{"formula": "ionizing collision of an electron with a free CFBr₃ molecule producing CFBr₂ + Br⁺ + 2e", "xc": "r2SCAN-D4//ωB97X-D3(BJ)", "thermodynamic threshold (T = 0 K) [eV]": 14.19}
{"formula": "gas-phase dissociative ionization e⁻ + FeCp(NH2) → Fe(NH2)⁺ + Cp + 2 e⁻", "xc": "r2SCAN-D4//ωB97X-D3(BJ)", "remark": "not checked against measurements", "thermodynamic threshold (T = 0 K) [eV]": 10.75}
{"formula": "gas-phase ion-pair dissociation e⁻ + OsOF₄ → OsF₄⁻ + O⁺ + e⁻", "xc": "PBE0-D3(BJ)//ωB97X-D3(BJ)", "remark": "not checked against measurements", "thermodynamic threshold (T = 0 K) [eV]": 14.60}
{"formula": "the gas-phase dissociative ionization e⁻ + ZrCl3(OtBu) → ZrCl3⁺ + OtBu + 2 e⁻", "xc": "r2SCAN-D4//ωB97X-D3(BJ)", "remark": "not checked against measurements", "thermodynamic threshold (T = 0 K) [eV]": 12.78}
{"formula": "gas-phase dissociative ionization e⁻ + TeCl(OMe) → TeCl + OCH3⁺ (rearranged) + 2 e⁻", "xc": "B2GP-PLYP-D3(BJ)//ωB97X-D3(BJ)", "remark": "not checked against measurements", "thermodynamic threshold (T = 0 K) [eV]": 9.40}
{"formula": "gas-phase ion-pair formation e⁻ + Se(NMe2)(OH) → Se(NMe2)⁺ + OH⁻ + e⁻", "xc": "PBE0-D3(BJ)//ωB97X-D3(BJ)", "remark": "not checked against measurements", "thermodynamic threshold (T = 0 K) [eV]": 8.71}
{"formula": "the gas-phase dissociative ionization e⁻ + InH(NEt2) → In(NEt2) + H⁺ + 2 e⁻", "xc": "r2SCAN-D4//ωB97X-D3(BJ)", "remark": "not checked against measurements", "thermodynamic threshold (T = 0 K) [eV]": 14.74}
{"formula": "reaction TiCl(NH₂)₃(g) + e⁻ → Ti(NH₂)₃⁻(g) + Cl(g)", "xc": "ωB97M-V//ωB97X-D3(BJ)", "remark": "not checked against measurements; a ground state's spin is unsure; spin-contaminated", "thermodynamic threshold (T = 0 K) [eV]": 4.52}
{"formula": "gas-phase dissociative ionization e⁻ + V(vinyl)Cl3 → V(vinyl)Cl2 + Cl⁺ + 2 e⁻", "xc": "B2GP-PLYP-D3(BJ)//ωB97X-D3(BJ)", "remark": "not checked against measurements", "thermodynamic threshold (T = 0 K) [eV]": 16.33}
{"formula": "gas-phase dissociative ionization e⁻ + Cu(OH)(Me-amd) → Cu(Me-amd)⁺ + OH + 2 e⁻", "case": "Me-amd: N,N'-dimethylacetamidinato", "xc": "r2SCAN-D4//ωB97X-D3(BJ)", "remark": "not checked against measurements", "thermodynamic threshold (T = 0 K) [eV]": 10.24}
{"formula": "gas-phase dissociative electron attachment e⁻ + GaMe3(C2H4) → GaMe3⁻ + C2H4", "xc": "r2SCAN-D4//ωB97X-D3(BJ)", "remark": "not checked against measurements", "thermodynamic threshold (T = 0 K) [eV]": 0.29}
{"formula": "gas-phase ion-pair formation e⁻ + SeCl(OEt) → Se(OEt)⁺ + Cl⁻ + e⁻", "xc": "CCSD(T)//ωB97X-D3(BJ)", "remark": "not checked against measurements", "thermodynamic threshold (T = 0 K) [eV]": 7.68}
{"formula": "dissociation of an isolated WO₂Cl molecule into WO₂ and Cl⁻ upon capture of a free electron", "xc": "CCSD(T)//ωB97X-D3(BJ)", "remark": "not checked against measurements; some of this molecule's thresholds have a large triples correction", "thermodynamic threshold (T = 0 K) [eV]": 1.23}
{"formula": "dissociation of an isolated CFBr₃ molecule into CFBr₂ and Br⁻ upon capture of a free electron", "xc": "ωB97M-V//ωB97X-D3(BJ)", "remark": "not checked against measurements", "thermodynamic threshold (T = 0 K) [eV]": -0.75}
{"formula": "gas-phase dissociative electron attachment e⁻ + AlHMe2 → AlMe2 + H⁻", "xc": "PBE0-D3(BJ)//ωB97X-D3(BJ)", "remark": "not checked against measurements", "thermodynamic threshold (T = 0 K) [eV]": 2.82}
{"formula": "Zr⁻ production from gas-phase ZrH by electron attachment with H atom loss", "xc": "B2GP-PLYP-D3(BJ)//ωB97X-D3(BJ)", "remark": "not checked against measurements; a ground state's spin is unsure; an atom's spin-orbit lowering may be too small", "thermodynamic threshold (T = 0 K) [eV]": 2.19}
{"formula": "Cl-atom loss on electron ionization of gaseous ZrFCl₃ (products: ZrFCl₂⁺ + Cl + 2 e⁻)", "xc": "ωB97M-V//ωB97X-D3(BJ)", "remark": "not checked against measurements", "thermodynamic threshold (T = 0 K) [eV]": 12.83}
{"formula": "the gas-phase ion-pair formation e⁻ + α-terpinene → C9H13⁺ (SMILES C[CH]C1=CC=C(C)CC1) + CH3⁻ + e⁻", "case": "parent molecule: 1-isopropyl-4-methyl-1,3-cyclohexadiene", "xc": "CCSD(T)//ωB97X-D3(BJ)", "remark": "not checked against measurements", "thermodynamic threshold (T = 0 K) [eV]": 9.21}
{"formula": "the gas-phase dissociative ionization e⁻ + (CF3)2CO → CF3C(O)CF2⁺ + F + 2 e⁻", "case": "parent molecule: hexafluoroacetone", "xc": "PBE0-D3(BJ)//ωB97X-D3(BJ)", "thermodynamic threshold (T = 0 K) [eV]": 14.18}
{"formula": "gas-phase dissociative ionization e⁻ + Mo(NtBu)2Me2 → Mo(NtBu)2Me⁺ + CH3 + 2 e⁻", "xc": "ωB97M-V//ωB97X-D3(BJ)", "remark": "not checked against measurements", "thermodynamic threshold (T = 0 K) [eV]": 9.51}
{"formula": "gas-phase ion-pair formation e⁻ + SiMe2(NiPr2) → SiMe(NiPr2)⁺ + CH3⁻ + e⁻", "xc": "r2SCAN-D4//ωB97X-D3(BJ)", "remark": "not checked against measurements", "thermodynamic threshold (T = 0 K) [eV]": 9.18}
{"formula": "the gas-phase dissociative electron attachment e⁻ + SiH(OEt)3 → Si(OEt)3 + H⁻", "xc": "B2GP-PLYP-D3(BJ)//ωB97X-D3(BJ)", "remark": "not checked against measurements", "thermodynamic threshold (T = 0 K) [eV]": 3.54}
{"formula": "gas-phase dissociative ionization e⁻ + ZnEt2(py) → ZnEt(py) + C2H5⁺ + 2 e⁻", "case": "py: pyridine", "xc": "PBE0-D3(BJ)//ωB97X-D3(BJ)", "remark": "not checked against measurements", "thermodynamic threshold (T = 0 K) [eV]": 10.69}
{"formula": "ionizing collision of an electron with a free FeCl₂ molecule producing FeCl + Cl⁺ + 2e", "xc": "CCSD(T)//ωB97X-D3(BJ)", "remark": "not checked against measurements; a ground state's spin is unsure", "thermodynamic threshold (T = 0 K) [eV]": 17.58}
{"formula": "the gas-phase ion-pair formation e⁻ + i-C3F7 → C3F6⁺ + F⁻ + e⁻", "case": "parent molecule: heptafluoroisopropyl radical", "xc": "r2SCAN-D4//ωB97X-D3(BJ)", "remark": "not checked against measurements", "thermodynamic threshold (T = 0 K) [eV]": 9.83}
{"formula": "gas-phase dissociative ionization e⁻ + Mg(NMe2)(OH) → Mg(OH)⁺ + NMe2 + 2 e⁻", "xc": "PBE0-D3(BJ)//ωB97X-D3(BJ)", "remark": "not checked against measurements", "thermodynamic threshold (T = 0 K) [eV]": 10.18}
{"formula": "the gas-phase dissociative electron attachment e⁻ + MnI → Mn + I⁻", "xc": "B2GP-PLYP-D3(BJ)//ωB97X-D3(BJ)", "remark": "not checked against measurements", "thermodynamic threshold (T = 0 K) [eV]": -0.73}
{"formula": "gas-phase ion-pair process e⁻ + Ni(PF₃)₃ → Ni(PF₃)₂⁺ + PF₃⁻ + e⁻", "xc": "ωB97M-V//ωB97X-D3(BJ)", "remark": "not checked against measurements; the double hybrid and the other functionals disagree", "thermodynamic threshold (T = 0 K) [eV]": 9.00}
{"formula": "gas-phase dissociative electron attachment e⁻ + InMe2(OAc) → InMe2⁻ + OAc", "xc": "B2GP-PLYP-D3(BJ)//ωB97X-D3(BJ)", "remark": "not checked against measurements", "thermodynamic threshold (T = 0 K) [eV]": 3.33}
{"formula": "electron attachment to an isolated CH₂SH molecule with dissociation into neutral CH₂ and the SH⁻ anion", "case": "parent molecule: sulfanylmethyl radical", "xc": "CCSD(T)//ωB97X-D3(BJ)", "remark": "not checked against measurements", "thermodynamic threshold (T = 0 K) [eV]": 1.52}
{"formula": "the gas-phase dissociative ionization e⁻ + AlMe(Me-amd) → AlMe⁺ + Me-amd + 2 e⁻", "case": "Me-amd: N,N'-dimethylacetamidinato", "xc": "ωB97M-V//ωB97X-D3(BJ)", "remark": "not checked against measurements", "thermodynamic threshold (T = 0 K) [eV]": 10.93}
{"formula": "reaction LuF₃(g) + e⁻ → LuF₂⁻(g) + F(g)", "xc": "PBE0-D3(BJ)//ωB97X-D3(BJ)", "remark": "not checked against measurements", "thermodynamic threshold (T = 0 K) [eV]": 4.94}